InLaO3 [R-3c, No. 167] | PBEsol | highest zone-centre vibration of the computed cell: 628.1 cm⁻¹
Sn2PbSiO8 [Cmmm] | PBEsol | formation energy: -1.74 eV per atom
RbKHgP [P63mc] | PBEsol | lowest optical phonon at the zone centre (negative if imaginary): -36.07 cm⁻¹
AgTa2 [P4/nmm, No. 129] | EAM (force field) (remark: doubtful: it relaxed to a cell whose proportions differ from the given one's by over 8%) | elastic constant C44: 75.41 GPa | Poisson's ratio (Hill average): 0.346 | longitudinal speed of sound in a polycrystal: 3.877 km/s | transverse speed of sound in a polycrystal: 1.883 km/s | elastic Debye temperature: 239.3 K
Ga2Cu2TiMg [P-3m1, No. 164] | PBEsol | resistivity times mean free path, ρλ (in the basal plane): 14.12 10⁻¹⁶ Ω m² | resistivity times mean free path, ρλ (along c): 13.28 10⁻¹⁶ Ω m² | Poisson's ratio (Hill average): 0.246 | longitudinal speed of sound in a polycrystal: 5.243 km/s | transverse speed of sound in a polycrystal: 3.041 km/s | elastic Debye temperature: 408.7 K
Pt3AgCa2 [R-3m, No. 166] | PET-OMat-S (machine-learned potential) | lowest optical phonon at the zone centre (negative if imaginary): 61.01 cm⁻¹
VF2Cl2 [P2/c, No. 13] | r2SCAN+D3(BJ) | largest spin moment on one atom: 0.837 μB
BaSi2 [P6/mmm, No. 191], +0.5% axial strain in the [11-20] direction | HSE06 | density of states within about 0.2 eV of the Fermi level: 0.502 states/eV per atom | mean Fermi velocity: 6.844 10⁵ m/s | energy relative to the unstrained cell: -0.248 meV/atom | uniaxial stress, positive in tension: -0.268 GPa
GaCaH5 [P2_1, No. 4], +2% isotropic strain within the (001) plane | r2SCAN+D3(BJ) | energy relative to the unstrained cell: 2.113 meV/atom | mean in-plane stress, positive in tension: 1.597 GPa
InNaSe2 [I-42d, No. 122] | r2SCAN (remark: without LO-TO splitting) | highest zone-center phonon: 217 cm⁻¹
Cd3PbSe2Te2 [Cm, No. 8], in the PbGe3Se2Te2 lattice | r2SCAN (remark: doubtful: the gap is so narrow that the bands may be crossed or inverted) | calculated band gap: 0.10 eV
ScO2 [C2/m, No. 12] | optB88-vdW | volume: 10.7 Å³ per atom
Y2AsN [P4/mmm] | optB88-vdW (remark: without LO-TO splitting) | highest zone-center phonon: 285 cm⁻¹
SnCd4SiO8 [P2/m, No. 10] | PBEsol | formation energy: -1.54 eV per atom
AlCuNiZr [F-43m, No. 216], +1.5% isotropic strain within the (001) plane | EAM (force field) | lowest optical phonon at the zone centre (negative if imaginary): 160.8 cm⁻¹
ZnAu2CaSr [Imm2, No. 44], -1% axial strain in the [001] direction | r2SCAN+SOC | density of states within about 0.2 eV of the Fermi level: 0.416 states/eV per atom | energy relative to the unstrained cell: 0.581 meV/atom | uniaxial stress, positive in tension: -0.693 GPa
AgCuY [C2/m, No. 12] | PBEsol | lowest optical phonon at the zone centre (negative if imaginary): 93.50 cm⁻¹ | electron-phonon coupling constant λ: 0.268 | electrons' mean free path at 300 K: 9.254 nm
BiSb3SeTe5 [R3m, No. 160] | B3LYP | calculated smallest direct gap: 0.805 eV
BaTi2N3 [Immm] | TM | volume: 13.3 Å³ per atom
CdSiP2 [I-42d, No. 122] | r2SCAN | formation energy: -0.29 eV per atom; vs experiment: formation enthalpy -108.8 kJ/mol
Bi4PtPd3La4 [P-43m, No. 215] | PBEsol | lowest optical phonon at the zone centre (negative if imaginary): 66.31 cm⁻¹
ScTaN2 [P63/mmc] | HSE06 (remark: doubtful) | calculated smallest direct gap: 0.334 eV
Ca3GeO5 [P-43m, No. 215] | BLYP | bulk modulus: 91 GPa
ZrSiC2 [P3m1, No. 156], ε_biax = +2.4% in the (0001) plane, all other strains zero | WC | calculated band gap: 0.93 eV